Calculated properties

* Cd4Al3GaBi4Te4 (R3m): BEEF-vdW (remark: doubtful: it includes the strain energy of another functional's geometry) energy of mixing from CdGaBiTe and CdAlBiTe in the R3m structure 0.437 meV/atom